According to PBE0-D3(BJ)//ωB97X-D3(BJ), the gas-phase reaction SiH2ClF + HF → SiH2F2 + HCl has a reaction enthalpy ΔHr (298 K) of -42.9 kJ/mol.
According to PW6B95-D3(BJ)//ωB97X-D3(BJ), the reaction Mo(N(CH3)2)4(g) + Si2H6(g) → Mo(N(CH3)2)3(SiH3)(g) + SiH3N(CH3)2(g) (remark: not checked against measurements; a ground state's spin is unsure) has a reaction enthalpy ΔHr (298 K) of 10.8 kJ/mol.
At the PW6B95-D3(BJ)//ωB97X-D3(BJ) level, the gas-phase oxidative addition Ir(C2H4)Cp + CH4 → IrH(C2H4)(CH3)Cp (remark: the same calculation in ωB97M-V missed its lab check on transition metals' reaction enthalpies) shows a reaction enthalpy ΔHr (298 K) of -83.0 kJ/mol.
According to ωB97M-V//ωB97X-D3(BJ), the Zn(CH3CH)(C2H5) + OH abstraction channel of the gas-phase O + Zn(C2H5)2 reaction has a reaction enthalpy ΔHr (298 K) of -33.5 kJ/mol, a ΔGr at 1 bar and 100 °C of -48.3 kJ/mol, a ΔGr at 1 bar and 200 °C of -52.3 kJ/mol, a ΔGr at 1 bar and 300 °C of -56.3 kJ/mol and a ΔGr at 1 bar and 400 °C of -60.4 kJ/mol.
At the r2SCAN-D4//ωB97X-D3(BJ) level, the gas-phase oxidative addition Ru(CH2CHCH2)2 + Si2H6 → Ru(CH2CHCH2)2(SiH3)2 (remark: the same calculation in ωB97M-V missed its lab check on transition metals' reaction enthalpies) shows a reaction enthalpy ΔHr (298 K) of -204.1 kJ/mol.
According to r2SCAN-D4//ωB97X-D3(BJ), the gas-phase abstraction Hf(N(CH3)2)3Cp + H → Hf(CH3NCH2)(N(CH3)2)2Cp + H2 (remark: the same calculation in ωB97M-V missed its lab check on transition metals' reaction enthalpies) has a reaction enthalpy ΔHr (298 K) of -77.2 kJ/mol.
According to PBE0-D3(BJ)//ωB97X-D3(BJ), the gas-phase abstraction pathway from GeH4 + NH2 to GeH3 + NH3 has a reaction enthalpy ΔHr (298 K) of -90.2 kJ/mol.
At the ωB97M-V//ωB97X-D3(BJ) level, the gas-phase insertion IrH(CO)4 + SiCl2 → Ir(SiHCl2)(CO)4 (remark: this method missed its lab check on transition metals' reaction enthalpies) shows a reaction enthalpy ΔHr (298 K) of -180.0 kJ/mol, a ΔGr at 1 bar and 100 °C of -114.0 kJ/mol, a ΔGr at 1 bar and 200 °C of -95.4 kJ/mol, a ΔGr at 1 bar and 300 °C of -76.8 kJ/mol and a ΔGr at 1 bar and 400 °C of -58.3 kJ/mol.